With r2SCAN + Landauer transport, we obtain for the bcc W Σ5 (310)[001] symmetrical tilt grain boundary containing N (interstitial solute, 6.3×10¹⁴ atoms/cm²) (remark: this method missed its lab check on pure metals' clean boundaries; the solute changed the boundary's structure; may not be converged) a solute contribution to the specific grain boundary resistance of 0.44 fΩ m², a Sharvin-corrected specific resistance of 1.57 fΩ m², an average reflection probability R of 57.8 % and a conductance per area from the Landauer formula of 0.3676 ×10¹⁵ S/m².
Calculations on Cu at the Σ9 (114)[1-10] symmetric tilt grain boundary in fcc Ir (substituting for Ir, 0.8 solute atoms per nm²) with r2SCAN + Landauer transport (remark: this method missed its lab check on pure metals' clean boundaries; a lower structure may exist; may not be converged) yield a solute contribution to the specific grain boundary resistance of 0.012 fΩ m², a Sharvin-corrected specific resistance of 0.562 fΩ m², an average reflection probability R of 53.5 % and a conductance per area from the Landauer formula of 0.9510 ×10¹⁵ S/m².